Calculated properties

| crystal | space group | system | method | remark | result |
|---|---|---|---|---|---|
| monoclinic HfO2 | P21/c | carbon–strontium complex (CO–SrHf), lowest formation energy configuration for each q | DD-r2SCAN | the supercell may bias an open shell's anisotropy; not checked against measurements | sensitivity of the defect formation energy to biaxial tensile strain in the (001) plane, charge state -1, electron chemical potential at the VBM -419 meV/%; strain derivative of the defect formation energy under uniaxial tension along [100], charge state -1, Fermi level at the VBM -209 meV/% |
| α-Al2O3 | R-3c | germanium–vacancy complex (GeAl–VAl), lowest formation energy configuration for each q | DFT-HSE06 | the spin is unsure; the supercell may bias an open shell's anisotropy; not checked against measurements | biaxial strain coefficient of the formation energy, (001) plane, tensile strain positive, charge state q = 0 -60 meV/%; rate of change of the formation energy with uniaxial-stress tensile strain along [100], q = 0, lowest value over orientations -35 meV/%; highest slope of formation energy vs. tensile strain among defect orientations, uniaxial stress along [100], charge 0 -7 meV/% |
| ordered Hf0.5Zr0.5O2 | Pc | aluminum–tungsten complex (AlHf–WHf), chemically ordered alloy, most stable configuration at every charge state | DFT-r2SCAN | the supercell may bias an open shell's anisotropy; not checked against measurements | sensitivity of the defect formation energy to biaxial tensile strain in the (001) plane, charge state -1, electron chemical potential at the VBM 81 meV/%; strain derivative of the defect formation energy under uniaxial tension along [100], charge state -1, Fermi level at the VBM 19 meV/% |
| bixbyite Y2O3 | - | nitrogen–nitrogen complex (NO–NO), lowest formation energy configuration for each q | DD-r2SCAN | the supercell may bias an open shell's anisotropy; not checked against measurements | lowest (most negative or least positive) strain derivative of the formation energy among defect orientations, (001) biaxial tension, charge state +3, Fermi level at the valence band maximum -169 meV/%; (dE_f/dε_∥)_max over orientations, (001) biaxial strain, tension positive, q = +3, EF = E_VBM -41 meV/%; lowest slope of formation energy vs. tensile strain among defect orientations, uniaxial stress along [110], charge +3, Fermi level at the valence band maximum -76 meV/%; upper limit over orientations of the formation energy vs. tensile strain slope, uniaxial stress along [110], charge +3, Fermi energy at the valence band edge 17 meV/% |